Ni3Se5O (R3); PBEsol+DMFT; largest local d moment surviving at long times in the paramagnet: 0.097 μB; largest instantaneous d-electron local moment: 1.051 μB; ratio of the quasiparticle effective mass to the band mass: 1.169
ZrNbGe2Sb2 (P4mm); PBEsol+DMFT; largest local d moment surviving at long times in the paramagnet: 0.000 μB; largest instantaneous d-electron local moment: 1.732 μB; ratio of the quasiparticle effective mass to the band mass: 1.038
TiZn2Ge (C2/m); PBEsol+DMFT; largest local d moment surviving at long times in the paramagnet: 0.145 μB; largest instantaneous d-electron local moment: 1.702 μB; ratio of the quasiparticle effective mass to the band mass: 1.158
Pt4MoW (P4/mmm), +2.4% uniaxial strain along [001], other dimensions held; PBEsol+DMFT; largest local d moment surviving at long times in the paramagnet: 0.118 μB; largest instantaneous d-electron local moment: 1.776 μB; ratio of the quasiparticle effective mass to the band mass: 1.038
CoMnTbSi2 (I-4m2); PBEsol+DMFT; largest local d moment surviving at long times in the paramagnet: 1.484 μB; largest instantaneous d-electron local moment: 2.321 μB; ratio of the quasiparticle effective mass to the band mass: 2.421
MnNbTa (Imma); PBEsol+DMFT; largest local d moment surviving at long times in the paramagnet: 1.020 μB; largest instantaneous d-electron local moment: 2.263 μB; ratio of the quasiparticle effective mass to the band mass: 1.856
NiFeHfSi2 (I-4m2); PBEsol+DMFT; largest local d moment surviving at long times in the paramagnet: 0.411 μB; largest instantaneous d-electron local moment: 1.676 μB; ratio of the quasiparticle effective mass to the band mass: 1.402
2H-molybdenum(IV) telluride (P63/mmc); PBEsol+DMFT; largest local d moment surviving at long times in the paramagnet: 0.018 μB; largest instantaneous d-electron local moment: 1.786 μB
Co2TaP2 (P-3m1); PBEsol+DMFT; largest local d moment surviving at long times in the paramagnet: 0.102 μB; largest instantaneous d-electron local moment: 1.353 μB; ratio of the quasiparticle effective mass to the band mass: 1.205
AuCo2Hf (P4/mmm); PBEsol+DMFT; largest local d moment surviving at long times in the paramagnet: 0.379 μB; largest instantaneous d-electron local moment: 1.442 μB; ratio of the quasiparticle effective mass to the band mass: 1.729
Pd5AgV2 (I4/mmm), on the lattice of V2NiPd5; PBEsol+DMFT; largest local d moment surviving at long times in the paramagnet: 2.066 μB; largest instantaneous d-electron local moment: 2.611 μB
ScCo2BSi (Fmm2); PBEsol+DMFT; largest local d moment surviving at long times in the paramagnet: 0.064 μB; largest instantaneous d-electron local moment: 1.387 μB; ratio of the quasiparticle effective mass to the band mass: 1.176